Simulation summary

Task: estimate the r2SCAN+rVV10 result for hexagonal La6FeBi2 (P-62m).
Answer: D(E_F) 1.29 per eV per atom

Q: What does r2SCAN+rVV10 shifted to the HSE06 gap give for triclinic C18H10F6 (P-1)?
A: The photon energy hν at the 10 per micron onset of direct absorption is 1.99 eV and the ideal PCE at 0.5 μm absorber thickness (direct transitions only) is 23.6 %.